At the a collision-limit estimate on r2SCAN-D4//PBE0-D3(BJ) level, the gas-phase reaction WF5(NEt2) → WF5 + NEt2 (remark: not checked against measurements) shows a log10 of an upper bound on the high-pressure rate constant in s⁻¹ at 200 °C of -13.8, a log10 of an upper bound on the high-pressure rate constant in s⁻¹ at 300 °C of -7.8 and a log10 of an upper bound on the high-pressure rate constant in s⁻¹ at 400 °C of -3.6.